{"compound": "Cl-covered Si(110)", "system": "reaction GeCl2(g) + Cl* → GeCl3* (insertion in a surface bond) at a surface Si atom, 1.25 nm² cell", "method": "r2SCAN+rVV10", "remark": "includes the strain of a crowded layer", "R(Ge-Si) in the transition-state geometry, new bond [Å]": 2.84, "R(Ge-Cl) in the transition-state geometry, new bond [Å]": 2.29, "transition-state interatomic distance of the Si–Cl bond broken in the reaction [Å]": 2.65, "lower bound on the TS imaginary frequency [cm^-1]": 160}